First-principles data

Q: What does optB88-vdW//rev-vdW-DF2 give for the reaction NH3* → NH2* + H* on Ru(0001) precovered with 1.3 dmpd per nm² (1.59 nm² cell, dmpd: 2,4-dimethylpentadienyl) (remark: the same calculation in rev-vdW-DF2 missed its lab check on clean surfaces' barriers; any barrier to entering the layer is left out)?
A: The transition-state energy relative to the gas-phase reactant is 0.29 eV.

Task: estimate the HISS + transition-state theory with a kT/h prefactor result for a dangling bond on an In atom bonded to two P and one O, close to the interface of In-terminated InP(001) with HfO2 (0.9 Å into the InP from interface 2, the lower cation-terminated (001) face of InP against HfO2, total charge +1, reaction: In-H + H on an anion → bare In + H2) (remark: one path at one site in one model; not checked against measurements).
Answer: base-10 logarithm of the reverse rate constant (s⁻¹) including zero-point energy at 125 °C 3.1 and base-10 logarithm of the reverse rate constant (s⁻¹) including zero-point energy at 400 °C 7.3